Calculated properties

| compound | space group | system | functional | remark | energy relative to the C2 order with 100% unlike pairs [meV/atom] |
|---|---|---|---|---|---|
| MgZnAs2O7 | C2, #5 | C2 atomic arrangement with 33% mixed pairs | SevenNet-0+D3(BJ) (machine-learned potential) | doubtful: the cells may differ in a second way, such as a distortion that only some of them made, so their differences needn't come from the stated change | 1.202 |